compound; case; theory; remark; bare-surface work function Φ0 [eV]
clean Al(111); ordered monolayer of the phosphonic acid C8H19O3P (R-PO(OH)2 → RPO3* + H2, R = octyl), grafting density 3.63 molecules/nm², 1 per simulation cell; BEEF-vdW on rev-vdW-DF2 geometries; not checked against measurements; 4.28